Task: estimate the r²SCAN result for Ag2InS3 (silver indium sulfide) (Fdd2).
Answer: number of electrons in occupied 4d states per Ag atom 9.7, silver 4d band centre (filled states only, Fermi level at zero) -3.42 eV, number of electrons in occupied 5s states per In atom 1.0, indium 5s band centre (filled states only, Fermi level at zero) -6.59 eV, number of electrons in occupied 5p states per In atom 1.5 and number of electrons in occupied 3p states per S atom 4.8

Task: estimate the r²SCAN result for Sr2CuP2 (strontium copper phosphide) (C2/m).
Answer: number of electrons in occupied 3d states per Cu atom 9.8, copper 3d band centre (filled states only, Fermi level at zero) -3.76 eV, number of electrons in occupied 3p states per P atom 4.6 and phosphorus 3p band centre (filled states only, Fermi level at zero) -3.06 eV

Q: What does r²SCAN give for CaVGe3 (P63/mmc)?
A: The number of electrons in occupied 3d states per V atom is 4.0, the vanadium 3d band centre (filled states only, Fermi level at zero) is -1.89 eV, the number of electrons in occupied 4s states per Ge atom is 1.5, the germanium 4s band centre (filled states only, Fermi level at zero) is -8.75 eV, the number of electrons in occupied 4p states per Ge atom is 3.1 and the germanium 4p band centre (filled states only, Fermi level at zero) is -3.07 eV.

Q: What does r²SCAN give for Na3TcO5 (P3121)?
A: The number of electrons in occupied 4d states per Tc atom is 4.2, the occupied Tc 4d band center relative to the valence band maximum is -5.01 eV, the number of electrons in occupied 2p states per O atom is 4.9 and the occupied O 2p band center relative to the valence band maximum is -2.25 eV.